Computed values

Within LDA, CaSrGe [F-43m] is found to have a hole mass (harmonic mean over directions) of 0.480 m_e, a shear modulus (Hill average) of 20.23 GPa, a Young's modulus (Hill average) of 51.16 GPa, an elastic constant C11 of 77.01 GPa and an elastic constant C12 of 15.83 GPa.